Compound	Symmetry	Case	Functional	Result
K2TaPN4	I-4, no. 82	-	r2SCAN meta-GGA	effective hole mass parallel to the ab plane 0.97 m_e; c-axis hole effective mass 1.6 m_e
RbCoZrS3	P2_1/m, no. 11	-	r2SCAN shifted to the HSE06 gap	n(0) 2.69; clamped-ion dielectric permittivity ε(∞) 7.24; optical constant n at 589 nm 2.84; Δn(λ → ∞) 0.718; refractive-index anisotropy at 589 nm 0.665; direct-transition absorption onset at α = 1 × 10⁴ cm⁻¹ 1.17 eV
Ba2SmCu3O7	Pmmm, no. 47	-	r2SCAN meta-GGA	barium 5d density of states at the Fermi energy per eV per barium atom 0.015; samarium 5d density of states at the Fermi energy per eV per samarium atom 0.009; copper 3d density of states at the Fermi energy per eV per copper atom 0.32; oxygen 2p density of states at the Fermi energy per eV per oxygen atom 0.22
Sr11Bi10	I4/mmm, no. 139	-	r2SCAN+rVV10	magnetic moment per atom 0.0 μB/atom
MgPd4Pt4	I4/mmm	-	r2SCAN meta-GGA	imaginary dielectric function ε_2 (interband only) at 3 eV 11; imaginary dielectric function ε_2 (interband only) at 5 eV 4.6
Eu2NbVO6	P2_1/c, no. 14	-	r2SCAN+U	effective electron mass at 12° to the a direction 9.5 m_e; electron effective mass at 12° from the normal to the ab plane 11 m_e; electron m* (∥ b) 14 m_e
Ba3CaPt2O9	C2/c, no. 15	-	r2SCAN meta-GGA	local magnetic moment on Pt 0.32 Bohr magnetons
C20H30N2O6P2	P-1, no. 2	-	r2SCAN+rVV10	2p-projected electron count per C site in the occupied bands 2.9; band center ε_2p − E_VBM of occupied C states -4.51 eV; 1s-projected electron count per H site in the occupied bands 0.7; band center ε_1s − E_VBM of occupied H states -4.86 eV; 3p-projected electron count per P site in the occupied bands 1.3; band center ε_3p − E_VBM of occupied P states -5.50 eV
Au3Sn3Sb	P2_1/m, no. 11	119Sn nuclear gamma resonance (NGR) spectrum	r2SCAN meta-GGA	⟨δ⟩ relative to CaSnO3 or SnO2 2.46 mm/s
NiZnSi	P4/nmm	-	r2SCAN meta-GGA	nickel 3d density of states at the Fermi energy per eV per nickel atom 0.61; zinc 3d density of states at the Fermi energy per eV per zinc atom 0.017; silicon 3p density of states at the Fermi energy per eV per silicon atom 0.51
LiSrBS3	Pnma, no. 62	-	r2SCAN meta-GGA	EFG V_zz (Li) 0.175 ×10²¹ V/m²; (V_xx − V_yy)/V_zz at the Li site 0.67; abs(C_Q) for Li 0.170 MHz; max. NQR freq. (Li) 0.091 MHz; EFG V_zz (Sr) -1.24 ×10²¹ V/m²; (V_xx − V_yy)/V_zz at the Sr site 0.28
NdPt3B	P4mm, no. 99	-	r2SCAN meta-GGA	mean imaginary dielectric constant ε₂ due to interband transitions at wavelengths of 800 to 2500 nm 29
YbAl2Si2O8	P-3c1	-	r2SCAN meta-GGA	ytterbium 5d density of states at the Fermi energy per eV per ytterbium atom 0.00; ytterbium 4f density of states at the Fermi energy per eV per ytterbium atom 1.86; aluminum 3p density of states at the Fermi energy per eV per aluminum atom 0.001; silicon 3p density of states at the Fermi energy per eV per silicon atom 0.001; oxygen 2p density of states at the Fermi energy per eV per oxygen atom 0.001
Ti3Pd2In3	Immm, no. 71	-	r2SCAN meta-GGA	average Bader charge of Ti 1.08 e; average Bader charge of Pd -0.91 e; average Bader charge of In -0.48 e
CsIn2Bi2	I4/mmm, no. 139	-	r2SCAN+rVV10	perceptual lightness L* 73; CIE a* 0.00; b* 1; C* 1
NaZr2AsTe2	R-3m, no. 166	-	r2SCAN+rVV10	EFG V_zz (Te) -0.15 ×10²¹ V/m²; (V_xx − V_yy)/V_zz at the Te site 0.00